Simulation summary

DFT-r2SCAN predicts that alpha-Ga4GeO8 has an ion-clamped dielectric constant (r²SCAN) of 3.62.

DFT-HSE06 gives Lu2OF4 (P42/m) a computed min. direct gap of 6.86 eV.

r2SCAN+rVV10 gives Sr2AlO3F (P4/nmm) a ΔH_f of -3.50 eV/atom.

DFT-r2SCAN gives the neutral N vacancy (V_N) in BAs3N (P312) (under nitrogen-rich conditions) a defect formation energy of 7.14 eV.